First-principles data

Q: What does DFT-r2SCAN give for Ti₉W₄Co (P6₃/mmc)?
A: The mean Bader charge (Ti) is 1.00 e, the mean Bader charge (W) is -1.61 e and the mean Bader charge (Co) is -2.58 e.

Q: What does DFT-r2SCAN give for ZrAuSn2 (P4/nmm)?
A: The mean Bader charge (Zr) is 1.39 e, the mean Bader charge (Au) is -0.74 e and the mean Bader charge (Sn) is -0.32 e.

Task: estimate the DFT-r2SCAN result for Ca₁₁Au₄Sn₉ (Cmmm).
Answer: mean Bader charge (Ca) 1.35 e, mean Bader charge (Au) -1.39 e and mean Bader charge (Sn) -1.04 e

Q: What does r2SCAN+rVV10 give for KCe₂CuSe₄ (Cmcm)?
A: The mean Bader charge (K) is 0.83 e, the mean Bader charge (Ce) is 1.78 e, the mean Bader charge (Cu) is 0.34 e and the mean Bader charge (Se) is -1.18 e.

Task: estimate the DFT-r2SCAN result for BaCaLa₂Ru (P4/mmm).
Answer: mean Bader charge (Ba) 0.47 e, mean Bader charge (Ca) 1.14 e, mean Bader charge (La) 0.47 e and mean Bader charge (Ru) -2.44 e

Q: What does DFT-r2SCAN give for Mg₅Rh₂Au (Pbam)?
A: The mean Bader charge (Mg) is 1.53 e, the mean Bader charge (Rh) is -2.63 e and the mean Bader charge (Au) is -2.40 e.

Q: What does r2SCAN+rVV10 give for Ba2InPbP (P21/m)?
A: The mean Bader charge (Ba) is 1.31 e, the mean Bader charge (In) is 0.01 e, the mean Bader charge (Pb) is -1.07 e and the mean Bader charge (P) is -1.56 e.

Q: What does DFT-r2SCAN give for ScTiCu4ZnAl (P4/mmm)?
A: The mean Bader charge (Sc) is 1.52 e, the mean Bader charge (Ti) is 1.36 e, the mean Bader charge (Cu) is -1.00 e, the mean Bader charge (Zn) is -0.19 e and the mean Bader charge (Al) is 1.32 e.

Task: estimate the r2SCAN+rVV10 result for Cs2PbBr2F2 (I4/mmm).
Answer: mean Bader charge (Cs) 0.85 e, mean Bader charge (Pb) 1.43 e, mean Bader charge (Br) -0.74 e and mean Bader charge (F) -0.83 e

Task: estimate the DFT-r2SCAN result for schreibersite (Fe₂NiP).
Answer: mean Bader charge (Fe) 0.41 e, mean Bader charge (Ni) -0.03 e and mean Bader charge (P) -0.79 e

Q: What does DFT-r2SCAN give for Nb₂MoSb (Ama2)?
A: The mean Bader charge (Nb) is 0.57 e, the mean Bader charge (Mo) is -0.19 e and the mean Bader charge (Sb) is -0.95 e.

Task: estimate the DFT-r2SCAN result for Pt9ZnIn2 (P4/mmm).
Answer: mean Bader charge (Pt) -0.35 e, mean Bader charge (Zn) 0.81 e and mean Bader charge (In) 1.15 e

Q: What does DFT-r2SCAN give for Cs2TiP4O13 (P-1)?
A: The mean Bader charge (Cs) is 0.92 e, the mean Bader charge (Ti) is 2.46 e, the mean Bader charge (P) is 3.87 e and the mean Bader charge (O) is -1.52 e.

Task: estimate the DFT-r2SCAN result for Zr₂Ni₂As₃ (C2/m).
Answer: mean Bader charge (Zr) 1.65 e, mean Bader charge (Ni) -0.08 e and mean Bader charge (As) -1.04 e

Q: What does r2SCAN+rVV10 give for NbHSeS (R3m)?
A: The mean Bader charge (Nb) is 1.81 e, the mean Bader charge (H) is -0.43 e, the mean Bader charge (Se) is -0.59 e and the mean Bader charge (S) is -0.80 e.

Task: estimate the DFT-r2SCAN result for RaSrGdBiO₆ (C2/c).
Answer: mean Bader charge (Ra) 1.61 e, mean Bader charge (Sr) 1.65 e, mean Bader charge (Gd) 2.13 e, mean Bader charge (Bi) 2.58 e and mean Bader charge (O) -1.33 e